1. Au5 Pd4 Sn3 (space group P4/mmm), NM calculation: r2SCAN meta-GGA theoretical density 13.95 g/cm³, atomization energy per atom 3.85 eV atom⁻¹, D(E_F) 0.37 per eV per atom
2. B2 Ir6 Sn5 (space group P-62m): DFT (PBE) theoretical density 13.36 g/cm³, decomposition energy ΔE_d (compound minus competing phases) -6 meV/atom, atomization energy per atom 5.83 eV atom⁻¹, D(E_F) 0.23 per eV per atom
3. O3 Tl2 V1 (space group I4mm): r2SCAN+rVV10 theoretical density 8.18 g/cm³, atomization energy per atom 4.71 eV atom⁻¹
4. Ga5 Ir4 Li10 (space group R-3m): r2SCAN meta-GGA theoretical density 7.70 g/cm³, decomposition energy ΔE_d (compound minus competing phases) 4 meV/atom, atomization energy per atom 3.50 eV atom⁻¹, D(E_F) 0.35 per eV per atom
5. γ-FeO(OH) (space group Cmc21): DFT (PBE) theoretical density 3.92 g/cm³, decomposition energy ΔE_d (compound minus competing phases) 56 meV/atom, atomization energy per atom 4.49 eV atom⁻¹ [measured: density = 3.96 g/cm³ (lepidocrocite, γ, calculated from X-ray cell)]
6. YInF6 (space group P-1): r2SCAN meta-GGA theoretical density 5.24 g/cm³, decomposition energy ΔE_d (compound minus competing phases) 45 meV/atom, atomization energy per atom 5.07 eV atom⁻¹
7. Mg1 Mn2 O4 (space group I41/amd): r2SCAN meta-GGA theoretical density 4.33 g/cm³, decomposition energy ΔE_d (compound minus competing phases) -4 meV/atom, atomization energy per atom 5.15 eV atom⁻¹
8. Cu11O6 (space group P-3m1): r2SCAN meta-GGA theoretical density 6.02 g/cm³, decomposition energy ΔE_d (compound minus competing phases) 56 meV/atom, atomization energy per atom 4.00 eV atom⁻¹, D(E_F) 0.53 per eV per atom
9. F6 Fe1 K2 Mn1 (space group Immm): r2SCAN+U theoretical density 3.51 g/cm³, decomposition energy ΔE_d (compound minus competing phases) 2 meV/atom
10. Mn3 Mo2 Si1 (space group P63/mmc): r2SCAN meta-GGA theoretical density 8.22 g/cm³, decomposition energy ΔE_d (compound minus competing phases) 47 meV/atom, atomization energy per atom 4.42 eV atom⁻¹, D(E_F) 0.75 per eV per atom
11. Br3 Mn1 Mo1 Te1 (space group Cmc21): r2SCAN+U+rVV10 theoretical density 4.74 g/cm³
12. Bi1 O4 Yb1 (space group P2/c): r2SCAN meta-GGA theoretical density 9.73 g/cm³, decomposition energy ΔE_d (compound minus competing phases) -21 meV/atom, atomization energy per atom 4.63 eV atom⁻¹
13. H1 Hf1 Lu1 O3 (space group Pc): r2SCAN meta-GGA theoretical density 9.27 g/cm³
14. Lu2 O6 Ti1 Zn1 (space group R3): r2SCAN meta-GGA theoretical density 7.83 g/cm³, decomposition energy ΔE_d (compound minus competing phases) 53 meV/atom, atomization energy per atom 6.39 eV atom⁻¹
15. I6 K2 Th1 (space group P-31m): r2SCAN+rVV10 theoretical density 4.10 g/cm³, decomposition energy ΔE_d (compound minus competing phases) 37 meV/atom, atomization energy per atom 3.38 eV atom⁻¹
16. Al1 Ba2 Li1 O4 (space group I-4): r2SCAN+U theoretical density 5.13 g/cm³
17. Mg2 Pt3 V1 (space group P4/mmm): r2SCAN meta-GGA theoretical density 12.50 g/cm³, atomization energy per atom 4.98 eV atom⁻¹, D(E_F) 0.35 per eV per atom
18. B1 P1 (space group P63/mmc): DFT (PBE) theoretical density 1.74 g/cm³, decomposition energy ΔE_d (compound minus competing phases) 379 meV/atom, atomization energy per atom 4.91 eV atom⁻¹ [measured: B1 P1 (F-43m): cohesive energy = 984 kJ/mol, or 5.1 eV per atom (heats of formation); B1 P1 (sphalerite, F-43m): density = 2.97 g/cm³ (theoretical (X-ray) density)]
19. As1 Cd2 P3 (space group Pc): r2SCAN+rVV10 theoretical density 4.53 g/cm³, decomposition energy ΔE_d (compound minus competing phases) 19 meV/atom, atomization energy per atom 2.87 eV atom⁻¹
20. Cd1 Hg1 Sr1 (space group P63/mmc): r2SCAN meta-GGA theoretical density 7.67 g/cm³, decomposition energy ΔE_d (compound minus competing phases) -5 meV/atom, atomization energy per atom 1.58 eV atom⁻¹, D(E_F) 0.61 per eV per atom
21. ZrTiO4 (space group P6422): DFT (PBE) theoretical density 2.47 g/cm³, atomization energy per atom 7.09 eV atom⁻¹ [measured: ZrTiO4 (orthorhombic, Pbcn): density = 5.15 g/cm³ (theoretical density from unit cell)]
22. Sb1 Ti1 Zr1 (space group I4/mmm): DFT (PBE) theoretical density 6.97 g/cm³, decomposition energy ΔE_d (compound minus competing phases) -75 meV/atom, atomization energy per atom 5.36 eV atom⁻¹, D(E_F) 0.60 per eV per atom
23. CsNi2F6 (space group Fd-3m): r2SCAN+U theoretical density 4.62 g/cm³, D(E_F) 0.159 per eV per atom
24. Cl3 Cr1 Rb1 (space group P21/c): r2SCAN+rVV10 theoretical density 3.16 g/cm³, atomization energy per atom 3.54 eV atom⁻¹
25. Li2CdSi (space group P63/mmc): r2SCAN meta-GGA theoretical density 3.60 g/cm³, atomization energy per atom 2.47 eV atom⁻¹, D(E_F) 0.082 per eV per atom
26. Al1 P1 S4 (space group P222): r2SCAN+rVV10 theoretical density 2.04 g/cm³, decomposition energy ΔE_d (compound minus competing phases) 23 meV/atom, atomization energy per atom 3.93 eV atom⁻¹
27. As3 U2 (space group Pnma): DFT (PBE) theoretical density 10.19 g/cm³, decomposition energy ΔE_d (compound minus competing phases) 112 meV/atom, atomization energy per atom 4.91 eV atom⁻¹, D(E_F) 1.76 per eV per atom
28. Cl4 Cs2 I5 Ta3 (space group C2/m): rev-vdW-DF2 theoretical density 5.37 g/cm³, decomposition energy ΔE_d (compound minus competing phases) 9 meV/atom
29. P1 Ti1 V1 (space group Pnma): r2SCAN meta-GGA theoretical density 5.34 g/cm³, decomposition energy ΔE_d (compound minus competing phases) -149 meV/atom, atomization energy per atom 5.43 eV atom⁻¹, D(E_F) 0.43 per eV per atom
30. RbTe6 (space group C2/c): r2SCAN+rVV10 theoretical density 5.64 g/cm³, decomposition energy ΔE_d (compound minus competing phases) 8 meV/atom, atomization energy per atom 2.58 eV atom⁻¹, D(E_F) 0.13 per eV per atom
31. Be3 Sb2 (space group Ia-3): r2SCAN meta-GGA theoretical density 4.70 g/cm³, atomization energy per atom 3.03 eV atom⁻¹, D(E_F) 0.012 per eV per atom
32. Cu3 Si1 (space group Pm-3m): r2SCAN meta-GGA theoretical density 7.81 g/cm³, decomposition energy ΔE_d (compound minus competing phases) 34 meV/atom, atomization energy per atom 4.13 eV atom⁻¹, D(E_F) 0.27 per eV per atom